Formula	System	Method	Remark	Result
one Mn atom on free-standing pristine monolayer 1H-WSe2, at 2% biaxial tension	where it lands	r²SCAN+rVV10	this method missed its lab check	perpendicular distance from the mid-plane of the sheet 3.31 angstrom
one He atom on free-standing graphene with a 16-atom hole (four rings, fused as in pyrene) whose 10 rim atoms each carry one F	in its physisorption well	r²SCAN+rVV10	-	perpendicular distance to the sheet mid-plane 0.19 angstrom; lateral distance d_lat to the centre of the defect 0.14 angstrom; Bader charge q on the He atom 0.00 e; minimum guest-to-sheet helium–fluorine distance r_min 2.95 angstrom; displacement of the most displaced sheet atom 0.01 angstrom